Computed values

- unsupported 6-cation-layer Hf0.5Zr0.5O2 (100) slab cleaved from the monoclinic P21/c phase, Hf and Zr in alternate planes, with 1 × (O replaced by 2 F) on each face per 27 Å² cell: r²SCAN+rVV10 (remark: not checked against measurements) mean bond length of F bound to 1 cation (at the face with the lower vacuum level) 1.91 Å, mean Bader charge of F bound to 1 cation (at the face with the lower vacuum level) -0.69 e, average bond length d_avg of F coordinated to 2 metal atoms at the surface with lower E_vac 2.10 Å, average QTAIM atomic charge of F coordinated to 2 cations at the surface with the lower vacuum level -0.74 e, average bond length d_avg of O coordinated to 2 metal atoms at the surface with lower E_vac 1.96 Å, average QTAIM atomic charge of O coordinated to 2 cations at the surface with the lower vacuum level -1.18 e